Crystal	Symmetry	Case	Functional	Remark	Result
a-InGaZnO4 (cooled at 3 K/ps) with interstitial H	-	site-averaged value	HSE06 (relaxed in HSE06)	a learned potential made the glass; not checked against measurements; leaves out levels buried in the valence band, so may be too shallow; some of its traps are shallow in r2SCAN, and may ionise in a larger cell	filled Kohn-Sham defect level relative to the conduction band minimum (charge -1, as a hydroxyl beside two trapped electrons) -1.02 eV
Ta at the Σ3 (112)[1-10] symmetric tilt grain boundary in bcc Mo	-	substituting on the most compressed Mo site, one solute atom per 0.73 nm²	DFT-r2SCAN	this method missed its lab check	segregation energy from a substitutional site in bulk Mo (negative if bound) 0.10 eV
a-SiCN:H with 39 at.% H (modeled as Si36N22C28H54)	-	reaction Si-N + HBr → Si-Br + H-N of one molecule with one Si-N bond, for one 1.76 Å Si–N bond chosen for a low-energy transition state, attacked Si bonded to 1 H, 1 N and 2 C, leaving N bonded to 3 Si at 112° and 128° to that bond	r2SCAN+rVV10	the glass is a bond-switching model; rough, as the saddle's unstable mode wasn't resolved; a higher saddle may lie on the way	zero-point correction to the transition-state energy (relative to the free gas and the empty glass) 0.14 eV
gas-phase dissociative electron attachment e⁻ + Y(vinyl)Cl2 → Y(vinyl)Cl⁻ (rearranged) + Cl	-	-	B2GP-PLYP-D3(BJ)//ωB97X-D3(BJ)	not checked against measurements	thermochemical threshold energy at 0 K 4.34 eV
HfC	Fm-3m	neutral carbon vacancy defect (Vac_C), chemical-potential range limited by precipitation of the pure elements or by vacancies forming spontaneously, without other compounds as competing phases	DFT-r2SCAN	not checked against measurements	formation energy (Hf-rich) 0.00 eV; formation energy (C-rich) 1.44 eV
an isolated pair of neutral Ti and Ge atoms	-	lowest electronic state found, spin-unrestricted	scalar-relativistic r2SCAN	-	expectation value of S² (0.6 Å apart) 2.02; expectation value of S² (0.7 Å apart) 2.01; expectation value of S² (0.8 Å apart) 2.01; expectation value of S² (0.9 Å apart) 2.02; expectation value of S² (1 Å apart) 2.02; expectation value of S² (1.1 Å apart) 2.02
dissociation of SiN* into N* and Si* on Si-terminated C54 TiSi2(111)	-	-	r2SCAN+rVV10//rev-vdW-DF2	not checked against measurements; the surface itself rearranges	reaction energy (each species adsorbed separately) -0.05 eV
polar orthorhombic HfO2	Pca21	titanium at an interstitial site (Ti_i), in the lowest-energy configuration along its migration path	DFT-r2SCAN	not checked against measurements	lowest principal value of the elastic dipole (positive if it expands the crystal) (charge +4, Fermi level at the valence band top) 18.6 eV; middle principal value of the elastic dipole (positive if it expands the crystal) (charge +4, Fermi level at the valence band top) 28.4 eV; highest principal value of the elastic dipole (positive if it expands the crystal) (charge +4, Fermi level at the valence band top) 50.7 eV